DFT results

- pristine fcc Cu, (771) planes pulled apart along their normal at 0 K, in-plane lattice constrained, no shear, smallest repeat cell with slip ruled out, positive for tension: RPBE σ_nn(ε = 33.75%) 16.6 GPa, σ_nn(ε = 34.5%) 16.6 GPa, σ_nn(ε = 36%) 16.6 GPa, σ_nn(ε = 39%) 16.5 GPa, σ_nn(ε = 42%) 16.3 GPa
- the (101)[010] symmetric tilt grain boundary in C11b MoSi2, pulled along its normal at 0 K with the lateral lattice held, 30-site bicrystal 3.2 Å across at its narrowest with boundaries 15 Å apart, 450 eV cutoff, strain counted from the clean bicrystal's length, tension positive: RPBE σ_nn(ε = 15.75%) 35.1 GPa
- substitutional potassium at the Σ7 (321)[-111] symmetric tilt grain boundary of fcc Au, areal density of 1 K per 0.32 nm² of interface, extension normal to the interface at 0 K, in-plane cell vectors frozen, 44-site bicrystal, minimum width 5.1 Å, interfaces 12 Å apart, strain relative to the K-free bicrystal length, tensile stress positive: RPBE σ_nn(ε = 0%) -4.0 GPa, σ_nn(ε = 3%) -1.0 GPa, σ_nn(ε = 6%) -1.0 GPa, σ_nn(ε = 9%) -1.6 GPa, σ_nn(ε = 12%) -0.3 GPa, σ_nn(ε = 15%) 1.6 GPa
- symmetric tilt Σ3 (112)[1-10] grain boundary in CsCl-type NiAl, loaded normal to the GB at 0 K, lateral dimensions fixed, 44-site bicrystal, minimum width 4.0 Å, GB spacing 13 Å, 450 eV cutoff, strain relative to the clean bicrystal length, tension positive: r2SCAN meta-GGA σ_nn(ε = 15.75%) 25.3 GPa, σ_nn(ε = 16.5%) 24.4 GPa
- the Σ5 (210)[001] symmetric tilt grain boundary in fcc Ir, pulled along its normal at 0 K with the lateral lattice held, 30-site bicrystal 3.9 Å across at its narrowest with boundaries 13 Å apart, 450 eV cutoff, strain counted from the clean bicrystal's length, tension positive: DFT (PBEsol) (remark: a rearranged structure's, as it has already given way in part) σ_nn(ε = 15%) 28.5 GPa, σ_nn(ε = 18%) 33.0 GPa
- P at an interstitial site in the Σ3(111)[1-10] symmetric tilt grain boundary of bcc W, areal density of 1 P per 0.17 nm² of interface, extension normal to the interface at 0 K, in-plane cell vectors frozen, 30-site bicrystal, minimum width 4.5 Å, interfaces 14 Å apart, strain relative to the P-free bicrystal length, tensile stress positive: r2SCAN meta-GGA (remark: not fully relaxed; a rearranged structure's, as it has already given way in part) σ_nn(ε = 24.75%) 20.9 GPa, σ_nn(ε = 25.5%) 19.2 GPa, σ_nn(ε = 27%) 20.0 GPa
- gallium substituted into the Σ9 (221)[1-10] symmetric tilt grain boundary of fcc silver, areal density of 1 Ga per 0.51 nm² of interface, extension normal to the interface at 0 K, in-plane cell vectors frozen, 80-site bicrystal, minimum width 5.8 Å, interfaces 14 Å apart, strain relative to the Ga-free bicrystal length, tensile stress positive: DFT (PBEsol) (remark: a rearranged structure's, as it has already given way in part) σ_nn(ε = 12%) 8.3 GPa, σ_nn(ε = 15%) 8.8 GPa, σ_nn(ε = 15.75%) 9.1 GPa
- (11-21)/[1-100] STGB of close-packed hexagonal Ti, loaded normal to the GB at 0 K, lateral dimensions fixed, 36-site bicrystal, minimum width 5.1 Å, GB spacing 13 Å, 520 eV cutoff, strain relative to the clean bicrystal length, tension positive: r2SCAN meta-GGA (remark: a lower structure of the boundary may exist; the cell's two boundaries interact) σ_nn(ε = 18%) 16.9 GPa, σ_nn(ε = 21%) 17.7 GPa, σ_nn(ε = 24%) 18.5 GPa, σ_nn(ε = 24.75%) 18.7 GPa, σ_nn(ε = 25.5%) 17.6 GPa, σ_nn(ε = 27%) 17.0 GPa